{"formula": "tetragonal Ba2ScTaO6", "sg": "P4/mmm, #123", "xc": "TASK", "remark": "doubtful", "reciprocal of the direction-averaged inverse hole effective mass [mₑ]": 0.802}
{"formula": "tetragonal NaAcPb2S4", "sg": "I4/mmm, #139", "xc": "optB88-vdW", "reciprocal of the direction-averaged inverse hole effective mass [mₑ]": 0.164}
{"formula": "Mg2Cd2Zn2Se3S3", "sg": "P1", "xc": "DFT-LDA", "reciprocal of the direction-averaged inverse hole effective mass [mₑ]": 0.348, "mixing enthalpy with respect to Cm MgCdZnSe3 and Cm MgCdZnS3 [meV/atom]": 1.794}
{"formula": "rhombohedral Sr2LaNbO6", "sg": "R-3, #148", "xc": "DFT-LDA", "remark": "doubtful", "reciprocal of the direction-averaged inverse hole effective mass [mₑ]": 3.120}